Computed values

formula  space group  case  method  remark  result
In-for-As substitution near the interface of HfO2 with In-terminated InAs(001)  -  5.0 Å into the InAs from interface 2, the lower cation-terminated (001) face of InAs against HfO2, at a site bonded to 4 In  HSE06  one site in one model; shallow levels aren't counted  stable charge state at the VBM of InAs 1 e; favored charge state under n-type-limit conditions, EF = EC of InAs 0.00 e
a single Y adatom on bare θ-TaN(0001), ending in Ta  -  -  r2SCAN+rVV10  this method missed its lab check on metal adatoms; the program warned about an electronic state; the slab's magnetism may be an artefact  adatom adsorption energy, E_ads = E(slab+atom) − E(slab) − E(atom) -5.501 eV
clean Al(111)  -  ordered monolayer of the carboxylic acid C3H6O2 (R-COOH → RCOO* + ½ H2, R = ethyl), areal density 3.63 nm⁻², 1-molecule supercell  optB88-vdW on rev-vdW-DF2 geometries  not checked against measurements; noisy by about 0.05 eV  bare-surface work function Φ0 4.23 eV
alpha-SnO  P4/nmm  (N(O)–In(Sn)) defect complex, charge -1, Cs symmetry, local vibrational mode: the highest of 2  r²SCAN  its lab check passed, but had no case like this  harmonic frequency ω 580 1/cm; harmonic frequency ω with nitrogen-15 substituted for the defect's nitrogen-14 atom 566 1/cm
GaN(0001) with 0.75 ML OH and 0.25 ML H2O on the top-layer Ga atoms  -  band of the torsion of OH bonded to Ga (mixed with the Ga-O stretch of OH2 bonded to Ga; the 3rd highest in wavenumber of 4 such; one mode per cell), computational cell 1.0 nm² in area  rev-vdW-DF2  not checked against measurements; the slab has an unscreened polarization field  IR intensity per cell from the dynamic dipole normal to the surface 0.7 km/mol
amorphous Ga-Zn oxide (Ga:Zn = 2:1)  -  O atom (bonded to 3 Ga; 3.36 Å from the defect) at interstitial H (charge +1; as a hydroxyl; nearest metals Ga at 2.5 Å, Ga at 2.6 Å, Ga at 2.7 Å, Zn at 2.9 Å and Ga at 2.9 Å)  HSE06 on r2SCAN geometries  such values missed their lab check; a learned potential made the glass; includes a lasting rearrangement of the glass  ¹⁷O C_Q 5.32 MHz
amorphous Ga-Zn oxide (Ga:Zn = 1:5)  -  Zn atom (bonded to 4 O at 1.94 to 2.07 Å) (the higher in coupling of 2 such), defect-free, quenched sample 4  r2SCAN with semicore states  such values missed their lab check; a learned potential made the glass  ⁶⁷Zn quadrupolar coupling constant C_Q 24.7 MHz
Ge-Si bond oxidation in SiGe (modeled as a Ge(SiH3)(OH)F-SiH3 cluster) by peracetic acid (PAA) in aqueous solution  -  3 more waters included explicitly, 1 mol dm⁻³ etchant, oxidation proceeds stepwise  PBE0-D3(BJ)/SMD//B3LYP-D4  this method missed its lab check  G(reactant complex) − G(separated reactants) at 25 °C 13.9 kJ/mol; ΔG‡(TS1) relative to separated reactants (Si–O formation + 3 H transfers, 25 °C) 60.6 kJ/mol; ΔG of the pre-cleavage intermediate measured from the separated reactants at 25 °C 47.6 kJ/mol; Gibbs energy of the second transition state relative to the separated reactants (Ge-O forms, Ge-Si breaks, O-O breaks and 2 H transfers, 25 °C) 64.9 kJ/mol; relative Gibbs energy of the post-reaction complex (25 °C, separated reactants as zero) -426.1 kJ/mol
step SiH4* + I* → SiH3* + HI* on Mo5Si3(110) with Si termination  -  -  rev-vdW-DF2  not checked against measurements  reaction energy with each species adsorbed separately 1.27 eV
gaseous SiMe(OEt)  -  name: ethoxo(methyl)silicon  G0W0@ωB97X-D3(BJ)//ωB97X-D3(BJ)  -  vertical ionization energy from occupied level 7 (counted from the HOMO, degenerate levels as one) 14.2 eV; vertical ionization energy from occupied level 8 (counted from the HOMO, degenerate levels as one) 14.8 eV; vertical ionization energy from occupied level 9 (counted from the HOMO, degenerate levels as one) 16.3 eV; vertical ionization energy from occupied level 10 (counted from the HOMO, degenerate levels as one) 17.4 eV
the reaction SiH2I2* → SiHI2* + H* on Si-terminated tetragonal WSi2(112) precovered with 12.9 O per nm²  -  1.24 nm² cell  harmonic transition-state theory on RPBE//rev-vdW-DF2  the surface itself rearranges; may include a further rebuilding of the surface  log10 of the backward rate constant in site⁻¹ s⁻¹ at 300 °C and unit coverages -0.2; log10(sr) at 300 °C, with sr the reactive sticking coefficient without blocking by the layer -19.1
In-Ga-Zn oxide (amorphous, 2:3:1 metal atomic ratio)  -  O atom (bonded to 3 Ga at 1.86 to 1.93 Å), defect-free, melt-quenched sample 7  LAK on r2SCAN geometries  such values missed their lab check; a learned potential made the glass  ¹⁷O C_Q 4.62 MHz
MgO  Fm-3m  (Ga(Mg)–F(O)) defect complex, net charge 0 e  r²SCAN  such values missed their lab check  initial-state chemical shift of the O 1s binding energy with respect to the defect-free host, averaged over 4 atoms located 2.6 Å from the center of the defect -0.27 eV; initial-state O 1s core-level binding energy shift relative to the pristine crystal for an atom 3.4 Å from the defect center 0.43 eV; initial-state chemical shift of the O 1s binding energy with respect to the defect-free host, averaged over 4 atoms located 3.6 Å from the center of the defect -0.01 eV
Si(100)(2×1) with H–Si–Si–H dimers after replacement of H by I to a coverage of 5.1 × 10¹⁴ atoms/cm²  -  recoil ejection of SiI from the surface, kick along the outward normal to the group SiI as a whole, which has 3 Si-Si bonds to the surface and whose Si lies 2.35 Å below the highest atom, 1.18 nm² cell at 0 K, one trajectory after a recoil of 28.13 eV, the departing fragment being the kicked atoms with any ligands that hung on them, less any that have broken away  r2SCAN molecular dynamics  -  M_frag (atomic spheres) at 8.91 fs 0.00 μB; M_frag (atomic spheres) at 18.1 fs 0.00 μB; M_frag (atomic spheres) at 27.41 fs 0.23 μB; M_frag (atomic spheres) at 36.87 fs 0.23 μB; M_frag (atomic spheres) at 46.49 fs 0.15 μB; M_frag (atomic spheres) at 56.3 fs 0.12 μB
2H-MoSe2 (P63/mmc) with Os on 4.17% of the Mo sites (6.7×10²⁰ cm⁻³)  -  bulk layered crystal, periodic array of neutral dopants, at the undoped r2SCAN+rVV10 lattice, site symmetry mm2, no spin-orbit coupling  LAK on r2SCAN+rVV10 geometries  not checked against measurements; another form is close in energy, and other methods may prefer it  theoretical VBM-referenced mean energy of the in-gap impurity band (IB) 0.45 eV; theoretical bottom of the impurity band in the band gap, measured from the valence band maximum 0.32 eV; theoretical in-gap impurity band top (VBM = 0) 0.52 eV; occupied fraction of the impurity-derived gap states 100 %; degree of localisation on Os of the impurity band in the gap 22 %; contribution from the neighbours of Os to the impurity band in the band gap 10 %
amorphous Al2O3 with 7.2 OH per nm²  -  reacted Mo(NtBu)2(NMe2)2 (turned into C12H31MoN4 (with H from the slab, on O)), coverage 0.45 per nm²  r2SCAN on r2SCAN+rVV10 geometries  one small patch, and a learned potential made the glass; the surface is metastable, as it has a lower form; other products may be lower  ΔVL on adsorption with respect to the adsorbate-free substrate -0.78 eV